Calculated properties

| Compound | Space group | Functional | Formation energy [eV per atom] |
|---|---|---|---|
| orthorhombic RbPbCl3 | Cmcm, no. 63 | r²SCAN+rVV10 | -1.80 |